DFT results

Q: What does r²SCAN+rVV10 give for a Ca dopant on an Y site (Ca_Y) in cubic YMnNi4 [F-43m, #216] (1 in 4)?
A: The density of states within about 0.4 eV of the Fermi level is 0.720 states/eV per atom, the spin polarisation near the Fermi level is -53.67 %, the net spin moment of the cell is 23.39 μB and the largest spin moment on one atom is 4.216 μB.

Task: estimate the r2SCAN meta-GGA result for a Mn dopant on a Cu site (Mn_Cu) in tetragonal SrAgCu [I-4m2, #119] (1 in 10).
Answer: density of states within about 0.4 eV of the Fermi level 0.437 states/eV per atom, spin polarisation near the Fermi level -6.98 %, net spin moment of the cell 4.258 μB and largest spin moment on one atom 4.261 μB